First-principles data

Q: What does r2SCAN+rVV10 give for Sn on Te's site in rhombohedral Bi2Te3 [R-3m] (on the 6c site with 3 Bi + 2 Te neighbours at a mean 3.36 Å) (remark: this charge state isn't settled)?
A: The QTAIM charge of the Sn atom with the defect in the +4 charge state is 0.63 e and the QTAIM charge of the Sn atom with the defect in the +2 charge state is 0.49 e.

Q: What does r2SCAN give for a tin atom occupying an aluminum lattice site (SnAl) in AlGa7As8 [No. 216] (alloy with ordered site occupancies)?
A: The QTAIM charge of the Sn atom with the defect in the +1 charge state is 0.85 e.